Compound & Space group & Functional & Result \\
\hline
Ca$_{2}$Zn$_{4}$InGa$_{3}$ & #115 & SG4 & average DOS within approximately ±0.4 eV of the Fermi level 0.332 states/eV per atom \\
VNi$_{3}$ & #194 & HSE06 & average DOS within approximately ±0.4 eV of the Fermi level 0.465 states/eV per atom; modulus of rigidity (Hill average) 103.5 GPa; VRH Young's modulus 271.3 GPa; single-crystal elastic constant C11 421.8 GPa; single-crystal elastic constant C12 170.9 GPa; single-crystal elastic constant C13 136.4 GPa \\